First-principles data

At the SOGGA level, NaCa2AsO (space group P4/mmm) shows a harmonic mean of the directional hole effective masses of 0.175 m_e, a G_Hill of 49.30 GPa, an aggregate Young's modulus Y (VRH) of 117.2 GPa, a C11 of 137.6 GPa and a C12 of 38.31 GPa.

According to LAK, YAsO3 (space group R3m) (remark: doubtful) has a harmonic mean of the directional hole effective masses of 2.915 m_e.

According to r²SCAN, Bi1 Ca4 I1 S1 Se1 (space group I-4m2) (remark: doubtful) has a harmonic mean of the directional hole effective masses of 0.454 m_e.

At the TASK level, Cs1 Li1 S1 (space group P-6m2) (remark: doubtful) shows a harmonic mean of the directional hole effective masses of 1.642 m_e.

At the LDA level, calcium zirconium trioxide (space group R3c) (remark: doubtful) shows a harmonic mean of the directional hole effective masses of 1.939 m_e.

According to MS2, NbRuAs (space group F-43m) has a harmonic mean of the directional hole effective masses of 0.619 m_e.

At the SG4 level, Ag2 S5 Sr2 Th1 (space group C2/m) shows a harmonic mean of the directional hole effective masses of 0.706 m_e, a G_Hill of 23.96 GPa, an aggregate Young's modulus Y (VRH) of 62.41 GPa, a Poisson's ratio (Voigt–Reuss–Hill average) of 0.303 and a longitudinal wave speed c_L in a polycrystal of 3.889 km s⁻¹.

According to r²SCAN+D3(BJ)-ATM, F6 K1 Li1 Zr1 (space group P312) (remark: doubtful) has a harmonic mean of the directional hole effective masses of 7.160 m_e.

At the r²SCAN level, Ga1 In1 Na2 Se4 (space group I-4) shows a harmonic mean of the directional hole effective masses of 0.557 m_e.

At the WC level, ordered Mg0.75Zn0.25Se (space group R-3m) shows a harmonic mean of the directional hole effective masses of 0.581 m_e.

At the WC level, Cd2 Pb1 S2 Te1 (space group Imm2) shows a harmonic mean of the directional hole effective masses of 0.810 m_e.

According to HISS, Pd3 Rb2 Se4 (space group Fmmm) (remark: doubtful) has a harmonic mean of the directional hole effective masses of 0.984 m_e.

According to vdW-DF3-opt2, Ca2PdO4 (space group Cmmm) (remark: doubtful) has a harmonic mean of the directional hole effective masses of 1.603 m_e.

At the mTASK level, Bi1 Br1 Mg1 Se2 (space group C2/m) (remark: doubtful) shows a harmonic mean of the directional hole effective masses of 1.151 m_e.

At the optB88-vdW level, As1 Au1 O4 (space group I-4) shows a harmonic mean of the directional hole effective masses of 3.468 m_e.

According to HLE17, ordered InSe2.5S0.5 (space group P1) (remark: doubtful) has a harmonic mean of the directional hole effective masses of 1.232 m_e.

At the LDA level, Ag2 Al2 S1 Se3 (space group C2) (remark: doubtful) shows a harmonic mean of the directional hole effective masses of 0.399 m_e.

At the PBEsol level, Au1 Cu1 K2 S2 (space group C2/m) (remark: doubtful) shows a harmonic mean of the directional hole effective masses of 0.393 m_e.

According to r²SCAN, HgCd4SeTe4 (space group R3m) has a harmonic mean of the directional hole effective masses of 0.129 m_e.

According to TASK, SrCdSn2O6 (space group R3) (remark: doubtful) has a harmonic mean of the directional hole effective masses of 2.228 m_e.

According to PBEsol, Cs1 I1 O6 Pb1 (space group P312) (remark: doubtful) has a harmonic mean of the directional hole effective masses of 4.829 m_e.

According to r²SCAN+D3(BJ)-ATM, Br1 Cs4 I1 O1 (space group I4mm) (remark: doubtful) has a harmonic mean of the directional hole effective masses of 1.087 m_e.

According to revTPSS, Ga1 In2 N5 Sc2 (space group R-3m) (remark: doubtful) has a harmonic mean of the directional hole effective masses of 0.648 m_e.

According to r²SCAN+D3(BJ), Br1 Er1 S1 (space group Pmmn) has a harmonic mean of the directional hole effective masses of 0.680 m_e and a maximum site-projected spin moment of 2.880 μ_B.

At the LDA level, Hg2 Mg1 Pb1 S4 (space group I-42m) shows a harmonic mean of the directional hole effective masses of 0.768 m_e.

At the AM05 level, Cl2 Cu1 Li4 N1 (space group Immm) (remark: doubtful) shows a harmonic mean of the directional hole effective masses of 1.060 m_e.

At the PBEsol level, K5 P1 S1 (space group P4/mmm) (remark: doubtful: two programs disagree under PBEsol) shows a harmonic mean of the directional hole effective masses of 0.977 m_e.

At the r²SCAN level, Be2 S1 Se4 Zn3 (space group R3m) shows a harmonic mean of the directional hole effective masses of 0.430 m_e.

According to r²SCAN+D3(BJ), Hf2SnS4Se2 (space group P-3m1) has a harmonic mean of the directional hole effective masses of 0.559 m_e.

At the r²SCAN level, rubidium dichloroiodate (space group P6_3/mmc) shows a harmonic mean of the directional hole effective masses of 2.232 m_e.

At the PBEsol level, NaLiO2 (space group P-6m2) shows a harmonic mean of the directional hole effective masses of 2.345 m_e.

At the LDA level, ordered In0.75Ga0.25S (space group R3m) shows a harmonic mean of the directional hole effective masses of 0.244 m_e.